First-principles data

Formula & System & Theory & Remark & Zr 3d BE shift vs. the same atom without the defect [eV] & Zr 3d core-level shift in the initial-state approximation, with respect to the same atom in the absence of the defect [eV] & Final-state contribution to the Zr 3d core-level shift relative to the same atom without the defect [eV] \\
\hline
ZrO$_{2}$ on Al$_{2}$O$_{3}$ (both amorphous) & Zr atom (bonded to 6 O at 2.01 to 2.15 Å; 2.2 Å from the defect's centre; 4.7 Å into the amorphous ZrO2 from the other interface) at an O vacancy (charge +2; 5.5 Å into the amorphous ZrO2 from the interface) in a stack & PBEsol ΔSCF on HSE06 geometries & atoms' shifts narrowly missed their lab check; one small model of the interface; includes a wider rearrangement of the stack & 0.12 & 0.08 & 0.04 \\